Simulation summary

1. trigonal BrGdSi (P-3m1, trigonal): r2SCAN+rVV10 largest atomic magnetic moment 7.06 Bohr magnetons, magnetization 0.00 T, magnitude of the spin polarization at the Fermi level 0.00 %, ferromagnetic stabilization energy relative to the lowest competing magnetic order -19 meV per magnetic atom